{"compound": "NiAs-type titanium monoselenide", "system": "under biaxial strain of +2% in the (11-20) plane", "method": "vdW-DF3-opt1", "remark": "doubtful", "Fermi velocity averaged over the Fermi surface [10⁵ m/s]": 2.392}
{"compound": "MgPtPd₂", "space_group": "P4/mmm, #123", "method": "DFT (LDA)", "remark": "doubtful", "Fermi velocity averaged over the Fermi surface [10⁵ m/s]": 3.616}
{"compound": "Ba₃La", "space_group": "Cmmm, #65", "method": "r²SCAN+SOC", "remark": "doubtful", "Fermi velocity averaged over the Fermi surface [10⁵ m/s]": 2.487}
{"compound": "AgAu", "space_group": "P4/nmm, #129", "system": "in the AgIn lattice", "method": "HSE03+SOC", "remark": "doubtful", "Fermi velocity averaged over the Fermi surface [10⁵ m/s]": 10.84}
{"compound": "PtGaAgZn", "space_group": "P4mm", "method": "DFT (PBEsol)", "remark": "doubtful", "Fermi velocity averaged over the Fermi surface [10⁵ m/s]": 8.922}
{"compound": "ordered Al₀.₅Ga₀.₅", "space_group": "P-6m2, #187", "method": "DFT (r2SCAN)", "remark": "doubtful", "Fermi velocity averaged over the Fermi surface [10⁵ m/s]": 15.86}
{"compound": "indium", "space_group": "Cmcm, #63", "method": "hybrid DFT (HSE06)", "remark": "doubtful", "Fermi velocity averaged over the Fermi surface [10⁵ m/s]": 15.92}
{"compound": "gold", "space_group": "R-3m, #166", "method": "DFT (r2SCAN)", "remark": "doubtful", "Fermi velocity averaged over the Fermi surface [10⁵ m/s]": 13.31}
{"compound": "Ta3Si", "space_group": "I4/mmm", "method": "WC", "remark": "doubtful", "Fermi velocity averaged over the Fermi surface [10⁵ m/s]": 3.020}
{"compound": "anti-CdI2-type tantalum hemicarbide", "method": "optB88-vdW", "remark": "doubtful", "Fermi velocity averaged over the Fermi surface [10⁵ m/s]": 4.164}
{"compound": "La3Al", "space_group": "Pm-3m", "method": "WC", "remark": "doubtful", "Fermi velocity averaged over the Fermi surface [10⁵ m/s]": 3.058}
{"compound": "LaInZnSn", "space_group": "Pmmm", "method": "HISS+SOC", "remark": "doubtful", "Fermi velocity averaged over the Fermi surface [10⁵ m/s]": 6.871}